Calculated properties

formula, space group, case, method, remark, result
Be4S3O, "P-43m, cubic", -, RPA@r2SCAN, -, formation energy from the elements -1.6 eV atom⁻¹
SrCaZnAs2, "Cmc21, orthorhombic", +0.8% (100) biaxial strain, DD-r2SCANH, -, calculated minimum direct energy gap 1.607 eV
lithium orthoniobate (Li3NbO4), "Imm2, orthorhombic", -, BLYP, doubtful, mh* (harmonic average over directions) 3.225 m0
Pb5S4Se, R-3m, -, r²SCAN, -, unit cell dimension a 4.253 angstrom; cell parameter along the c axis 52.08 angstrom; density ρ 7.591 g cm⁻³; average distance from each atom to its closest neighbor 2.999 angstrom